Computed values

Within PBEsol, Bi2AsSeS (space group C2/m, #12) is found to have a polycrystalline shear wave velocity of 1.628 km s⁻¹ and a Debye temperature (elastic) of 182.4 K.
MgTiAu2 (space group P63/mmc, #194) was studied in PBEsol, where its DOS within ~0.2 eV of EF equals 0.568 states/eV per atom, its Hill shear modulus equals 44.04 GPa, its Young's modulus (Voigt–Reuss–Hill average) equals 118.3 GPa, its elastic modulus C11 equals 203.5 GPa, its elastic modulus C12 equals 76.87 GPa and its elastic modulus C13 equals 73.72 GPa.